Calculated properties

orthorhombic TiOBr in Pmmn
functional: HSE06+D3(BJ)
density of states within about 0.4 eV of the Fermi energy: 0.227 states/eV per atom

tetragonal NiAu4Ag in P4/mmm
functional: DFT (r2SCAN)
density of states within about 0.4 eV of the Fermi energy: 0.656 states/eV per atom

monoclinic Au4Ag2Li3 in C2/m
functional: r2SCAN+D4+SOC
density of states within about 0.4 eV of the Fermi energy: 0.242 states/eV per atom

tetragonal MgAg12Sn3 in P4/mmm, neutral missing silver atom (v_Ag) (site 4 of 5), calculated in a cell of 32 atoms
functional: r2SCAN-L
density of states within about 0.4 eV of the Fermi energy: 0.331 states/eV per atom

Zr3Pt5 in P4/mmm, Ta substituting for Zr (14-fold site), 1 in 12
functional: r2SCAN+SOC
density of states within about 0.4 eV of the Fermi energy: 0.459 states/eV per atom

monoclinic Zr3NbSi4C8 in Pm
functional: r2SCAN+SOC
density of states within about 0.4 eV of the Fermi energy: 0.218 states/eV per atom

tetragonal Ir2Ni4GaSi in P-4m2
functional: DFT-PBEsol
density of states within about 0.4 eV of the Fermi energy: 1.022 states/eV per atom
spin polarization P close to the Fermi level: -19.93 %
maximum local spin moment: 0.477 μB

monoclinic Co5Ni3Si4 in Pm, neutral missing nickel atom (v_Ni) (site 2 of 3), calculated in a cell of 24 atoms
functional: DFT (r2SCAN)
density of states within about 0.4 eV of the Fermi energy: 0.772 states/eV per atom

hexagonal CuTiGe in P63mc
functional: DFT-PBEsol
density of states within about 0.4 eV of the Fermi energy: 0.504 states/eV per atom

Ca2Zn3In in Cm, Ag substituting for In, 1 in 4
functional: optB88-vdW
density of states within about 0.4 eV of the Fermi energy: 0.513 states/eV per atom

orthorhombic ordered Ta0.5Nb0.5W0.5Mo0.5 in Cmm2
functional: DFT (r2SCAN)
remark: doubtful
density of states within about 0.4 eV of the Fermi energy: 0.673 states/eV per atom

cubic V7Ru in Im-3m, neutral antisite vanadium on the ruthenium sublattice, calculated in a cell of 32 atoms
functional: DFT (r2SCAN)
density of states within about 0.4 eV of the Fermi energy: 1.315 states/eV per atom

orthorhombic Ca2CoC2N2 in Ibam, aluminum replacing cobalt (Al_Co), 1 out of 4
functional: r2SCAN+rVV10
density of states within about 0.4 eV of the Fermi energy: 0.255 states/eV per atom

tetragonal Ba2Ti5O9 in P4/mmm, neutral missing titanium atom (v_Ti) (6-fold site), calculated in a cell of 32 atoms
functional: DFT (LDA)
density of states within about 0.4 eV of the Fermi energy: 0.344 states/eV per atom

In3S4 in Fd-3m, Ni substituting for In (4-fold site), 8.33% Ni
functional: DFT (LDA)
density of states within about 0.4 eV of the Fermi energy: 0.187 states/eV per atom

rhombohedral Pd3NiSe6 in R3
functional: hybrid DFT (HSE06)
remark: doubtful
density of states within about 0.4 eV of the Fermi energy: 0.347 states/eV per atom

tetragonal WMo8 in I4/mmm, neutral interstitial oxygen (O_i), calculated in a cell of 27 atoms
functional: hybrid DFT (HSE06)
density of states within about 0.4 eV of the Fermi energy: 0.483 states/eV per atom

Sc4TaS2 in Cmcm
functional: rev-vdW-DF2
density of states within about 0.4 eV of the Fermi energy: 0.923 states/eV per atom

Mg2PtGaO6 in R3, neutral O vacancy (site 2 of 2), 40-atom cell
functional: hybrid DFT (HSE06)
remark: doubtful: the run may have ended in a false, metastable or unconverged electronic or spin state
density of states within about 0.4 eV of the Fermi energy: 0.287 states/eV per atom

Hf4ZnInN2 in P-6m2, neutral In-on-Zn antisite, 32-atom cell
functional: DFT (r2SCAN)
density of states within about 0.4 eV of the Fermi energy: 0.309 states/eV per atom

monoclinic Mo4W2Si3 in C2
functional: DFT (r2SCAN)
density of states within about 0.4 eV of the Fermi energy: 0.433 states/eV per atom
mixing energy relative to W2Si and Mo2Si in the P-31m structure: -6.462 meV atom⁻¹

Y6C2PS3 in C2/m
functional: r2SCAN+SOC
density of states within about 0.4 eV of the Fermi energy: 0.167 states/eV per atom

hexagonal Sc5Si3 in P63/mcm, tin replacing scandium (Sn_Sc) (15-fold site), 1 out of 20
functional: DFT (LDA)
density of states within about 0.4 eV of the Fermi energy: 0.680 states/eV per atom

hexagonal Sc2Ru12P7 in P-6, chlorine replacing phosphorus (Cl_P) (7-fold site), 1 out of 14
functional: HSEsol
density of states within about 0.4 eV of the Fermi energy: 0.228 states/eV per atom